{"compound": "hydroxylated h-La2O3(0001) with 10.0 OH nm⁻²", "system": "O atom (in C4H13N2OZr; bonded to H and Zr; accepting an H bond from O) of the adsorbed product of the step O-Zr(NMe2)3* + H2O → O-Zr(NMe2)2(OH)* + HNMe2 (earlier: Zr(NMe2)4 binds at O-H and loses NMe2 as HNMe2), 0.83 nm⁻² coverage", "method": "r2SCAN ΔSCF on r2SCAN+rVV10 geometries", "remark": "its lab check passed, but had no case like this; one of several forms of this termination; the surface is metastable, as it has a lower form; the substrate's O line converged slowly; the product may have lower forms", "initial-state contribution to the substrate-referenced oxygen 1s binding-energy shift [eV]": 0.54}
{"compound": "tetragonal STO", "system": "Al_Ti–Mg_Ti pair, charge -1, atom: O with 1 O at 1.54 Å, 1 Al at 1.87 Å and 2 Sr at 2.45 to 2.46 Å, 1.9 Å from the defect", "method": "r2SCAN ΔSCF", "remark": "such values missed their lab check", "initial-state contribution to the O 1s core-level shift relative to the same site in the perfect crystal [eV]": 2.07}
{"compound": "amorphous SiO2 with a surface OH density of 4.1 nm⁻²", "system": "surface O atom (bonded to Si, and to Sb of the adsorbate; accepting an H bond from O; 0.7 Å below the adsorbate-free surface's top heavy atom; one of 2 alike) beside the adsorbed product of the step O-H* + O-Sb(NMe2)2* → (O)2Sb(NMe2)* + HNMe2 (earlier: Sb(NMe2)3 binds at O-H and loses NMe2 as HNMe2), 0.69 nm⁻² coverage", "method": "r2SCAN ΔSCF on r2SCAN+rVV10 geometries", "remark": "its lab check passed, but had no case like this; one small patch, and a learned potential made the glass; the surface is metastable, as it has a lower form; the product may have lower forms", "initial-state contribution to the substrate-referenced oxygen 1s binding-energy shift [eV]": -0.70}
{"compound": "amorphous Al2O3 on amorphous InGaZn4O7", "system": "O atom (bonded to 2 Al at 1.78 to 1.81 Å and 1 Zn at 2.20 Å; 4.1 Å from the defect's centre; 0.6 Å into the amorphous Al2O3 from the interface) at an O vacancy with 2 N in place of 2 O beside it (charge +3; spin moment 1 μB; 1.3 Å into the amorphous Al2O3 from the interface) in a stack", "method": "PBEsol ΔSCF on HSE06 geometries", "remark": "atoms' shifts narrowly missed their lab check; one small model of the interface; includes a wider rearrangement of the stack; atoms move off their sites", "ΔE_init(O 1s) relative to the mean binding energy inside defect-free a-Al2O3 [eV]": 0.91, "screening contribution to the O 1s binding-energy shift with respect to the average inside the a-Al2O3 without the defect [eV]": -0.57}
{"compound": "all-amorphous SiO2-on-InGaZnO4 stack", "system": "O atom (bonded to 1 Ga at 1.82 Å and 2 Zn at 2.00 to 2.05 Å; 2.6 Å from the defect's centre; 6.8 Å into the amorphous InGaZnO4 from the interface) at W on Ga's site with added H (charge +3; spin moment 1 μB; 6.8 Å into the amorphous InGaZnO4 from the interface) in a stack", "method": "PBEsol ΔSCF on HSE06 geometries", "remark": "atoms' shifts narrowly missed their lab check; one small model of the interface; includes a wider rearrangement of the stack; an unsure alignment", "ΔEB^initial(O 1s) vs. the same atom without the defect [eV]": 0.60, "final-state contribution to the O 1s core-level shift relative to the same atom without the defect [eV]": 0.04}
{"compound": "clean (0001) face of Al2O3 in the alpha phase", "system": "O atom (in C11H10Co2O5; bonded to C; one of 5 alike) of the adsorbed product of the step CCTBA → CO* + C11H10Co2O5* (CCTBA dissociates at its Co-C bond), 0.73 nm⁻² coverage", "method": "r2SCAN ΔSCF on r2SCAN+rVV10 geometries", "remark": "not checked against measurements; the product may have lower forms", "initial-state part of the O 1s shift (relative to O bonded to C in gaseous CCTBA) [eV]": -0.28}
{"compound": "clean monoclinic HfO2(-111) surface", "system": "surface O atom (bonded to 2 Hf, and to Br of the adsorbate; 0.1 Å above the adsorbate-free surface's top heavy atom) beside reacted Br2 (split into Br (on Hf) and Br (on O)), 0.76 nm⁻² coverage", "method": "r2SCAN ΔSCF on r2SCAN+rVV10 geometries", "remark": "its lab check passed, but had no case like this; other products may be lower", "initial-state contribution to the substrate-referenced oxygen 1s binding-energy shift [eV]": 1.34}
{"compound": "β-Si3N4(0001) with 6.0 Si-H and 6.0 NH per nm²", "system": "O atom (bonded to N of the surface) of reacted O3 (split into OH (with H from the slab, on Si), O (on Si) and O (on N)), coverage 0.67 per nm²", "method": "r2SCAN ΔSCF on r2SCAN+rVV10 geometries", "remark": "not checked against measurements; other products may be lower", "O 1s XPS shift, initial-state part (ref. O bonded to O in O3 gas) [eV]": -1.46}
{"compound": "pristine molybdenum (110) substrate", "system": "O atom (in C11H10Co2O5; bonded to C) of the adsorbed product of the step CCTBA → CO* + C11H10Co2O5* (CCTBA dissociates at its Co-C bond), 0.89 nm⁻² coverage", "method": "r2SCAN ΔSCF on r2SCAN+rVV10 geometries", "remark": "not checked against measurements; the product may have lower forms", "initial-state part of the O 1s shift (relative to O bonded to C in gaseous CCTBA, after adding the adsorbate-free surface's work function) [eV]": -0.11}